Simulation summary

| compound | space group | case | method | ΔE_ads of H2O at the RPA level [eV] | ΔE_ads of NH3 at the RPA level [eV] | random-phase approximation (RPA) relative adsorption energy ΔE_ad(H2O) − ΔE_ad(NH3) [eV] |
|---|---|---|---|---|---|---|
| FeSi-type cobalt monosilicide | - | (100) slab, sites: 1 | RPA, on RPBE's structures | -0.61 | -1.09 | 0.49 |
| tetragonal Co2Fe | I4/mmm | (103) slab, sites: 1 | RPA, on RPBE's structures | -0.43 | -0.76 | 0.33 |